Calculated properties

When the interface of Ca0.5Pb0.5ZrO3 with PbZr0.25Ti0.75O3, (001) orientation, at the in-plane lattice constant of Ca0.5Pb0.5ZrO3 is calculated with a dielectric-dependent hybrid + spin-orbit coupling, the valence band discontinuity ΔE_v (positive if higher in the first layer) is 0.006 eV, the theoretical band gap E_g of the first layer is 4.344 eV and the theoretical band gap E_g of the second layer is 2.463 eV.
When Cu(111) on LaPO4(001) (monazite structure) is calculated with r²SCAN+rVV10 (remark: this method failed a lab check: a work of adhesion's change between two substrates), the interface separation energy is 0.70 J m-2, the work of adhesion (limited to the metal's work of cohesion) is 0.70 J m-2 and the wetting angle θ is 129 degrees.
When the interface between Nb2Se and Si(111) is calculated with DFT (r2SCAN), the specific interfacial energy is 0.47 J m-2.
When P3121 Te(10-10) on Fddd Sc2Se3(111) is calculated with r²SCAN+rVV10, the work of separation per unit area is 0.28 J m-2, the minimum atom–atom distance between film and substrate is 3.08 Å and the interface dipole barrier is -0.67 eV.